Computed values

(001) scheelite-type silver(I) perrhenate surface, 8.7 Å thick / HSEsol / calculated minimum direct band gap 3.957 eV
WSe2 (tungsten(IV) selenide), 2D sheet / PBEsol / electron affinity (EA) 3.45 eV
SnGeSb4Se8 [Cm, #8] / PBE+D3(BJ) / lattice parameter a 26.02 Å / unit-cell parameter b 4.029 Å / c-axis lattice parameter 6.981 Å / calculated density 5.970 g/cm3 / mean NN distance 2.783 Å / cell angle beta (conventional cell) 95.12 deg
AlSb [F-43m], (110) surface, 8.8 Å film / LDA / ionisation energy 5.05 eV; vs expt.: ionisation energy = 5.22 eV (single crystal, (110) face, 2e+17 carriers per cm³, 300 K, p-type, photoemission threshold)
Ni2STe [R3m, #160] / PBE+D3(BJ) / volume per atom 16.6 Å3/atom
MnFeGe4, film, in (100) orientation,, slab thickness of about 9 Å / PBE / DOS near EF (about ±0.2 eV) 0.717 states/eV per atom / spin polarization near the Fermi level -22.46 % / largest single-site spin moment (m_max) 2.639 μ_B
(110) TiNbCN surface [P4/mmm, #123], 6.5 Å thick / r2SCAN (remark: doubtful: it includes the strain energy of another functional's geometry) / surface energy 1.36 J m-2
(010) Hf2W2N5 surface [C2/m, #12], 8.5 Å thick / PBEsol / calculated VBM–CBM gap 0.00 eV
SnSeS [Imma], (110) surface, 5.4 Å film / PBE+D3(BJ) / electron affinity (EA) 4.80 eV
BN, neutral N vacancy in a sheet, 32-atom cell / r2SCAN / net magnetic moment of the simulation cell (spin only) 1 μ_B / largest single-site spin moment (m_max) 0.101 μ_B
(11-20) In2GaAs3 surface [P3m1, #156], 8.6 Å thick / PBE / mean NN distance 2.568 Å / distance between the top and bottom atomic planes of the slab 7.183 Å / closest atom–atom distance 2.465 Å
Ti2SnO6 [C222] / r2SCAN (remark: doubtful: it includes the strain energy of another functional's geometry) / TiO2–SnO2 mixing energy (P6222 endmembers as reference) -11.37 meV/atom
Sr2RuFeO6 [Fm-3m] / AM05 (remark: not the ground state) / calculated VBM–CBM gap 0.00 eV
SnGeS3Se [P1, #1], substitutional Cl impurity at the S site (Cl_S) (site 1 of 3), site fraction 1/18 / PBEsol / net magnetic moment of the simulation cell (spin only) 1 μ_B / largest single-site spin moment (m_max) 0.143 μ_B
Nb2TiVSe8 [C2/m, #12] / r2SCAN / DOS near EF (about ±0.4 eV) 0.439 states/eV per atom / spin polarization near the Fermi level 52.73 % / largest single-site spin moment (m_max) 1.814 μ_B
(100) orthorhombic perovskite strontium zirconium oxide surface [Pnma, #62], 11.6 Å thick / PBEsol / ionisation energy 5.92 eV
SiC (carborundum) [P6_3/mmc, #194], (10-10) surface plane, 4.9 Å thick / PBEsol / mean NN distance 1.971 Å / distance between the top and bottom atomic planes of the slab 3.876 Å / closest atom–atom distance 1.959 Å
Hf4Zr2AlGa [Pmm2, #25] / PBE (remark: doubtful: it includes the strain energy of another functional's geometry) / Hf2ZrAl–Hf2ZrGa mixing energy (Pmm2 endmembers as reference) 1.596 meV/atom
Hf2CO [R-3m, #166], substitutional Ta impurity at the Hf site (Ta_Hf), site fraction 1/14 / r2SCAN / substitutional energy 1.43 eV
(10-10) MgCd2Zn3O6 surface [P31m, #157], 10.2 Å thick / MACE-MPA-0 (machine-learned potential) / surface energy 0.70 J m-2
CuSnO2 [P4mm], sheet, 2 layers / PBE+D3(BJ) / cleaving energy 0.39 J m-2
Ti2Cr6CN3 [C2, #5] / PBEsol (remark: doubtful: the average over energy may be far from the value at the Fermi level itself, and can even change the other way) / DOS near EF (about ±0.4 eV) 0.903 states/eV per atom
Co2IrPtNi4Si8 [Pm, #6] / PBE / E_form -0.56 eV/atom
Cu2AlGaO4 [P-3m1, #164], neutral O self-interstitial (O_i), 32-atom host supercell, chemical potentials taken from the elemental phases / PBE (remark: doubtful: it includes the strain energy of another functional's geometry) / defect formation energy 0.80 eV
(10-10) wurtzite magnesium telluride surface, 12.0 Å thick / PBE / mean NN distance 2.762 Å / distance between the top and bottom atomic planes of the slab 9.811 Å / closest atom–atom distance 2.685 Å
(110) zincblende boron monoarsenide surface, 15.3 Å thick / PET-OMAD-S+D3(BJ) (machine-learned potential) / surface energy 2.06 J m-2
GeSb2Te4 (GST-124), substitutional Si impurity at the Sb site (Si_Sb) (site 2 of 2) in a sheet, 25% Si doping / PBEsol (remark: doubtful) / workfunction 4.67 eV
Hf4CN [Cmmm], (100) surface, 3.8 Å film / PBEsol / DOS near EF (about ±0.2 eV) 0.925 states/eV per atom
TiPtSi [Pnma], neutral Ti vacancy, 24-atom cell / PBEsol / calculated gap between the highest occupied and lowest unoccupied levels 0.000 eV
FeI3 (iron triiodide) [P-31m, #162], neutral vacancy on the Fe sublattice (V_Fe), 24-atom simulation cell / rev-vdW-DF2 / average outward displacement of the defect's nearest neighbors 0.132 Å / max. displacement of host atoms 0.227 Å
Li2NbVF6 [R3] / PET-OMat-S (machine-learned potential) / volume per atom 12.3 Å3/atom
NbCo2Ni [P4/mmm, #123] / LDA / DOS near EF (about ±0.4 eV) 0.820 states/eV per atom / largest single-site spin moment (m_max) 0.332 μ_B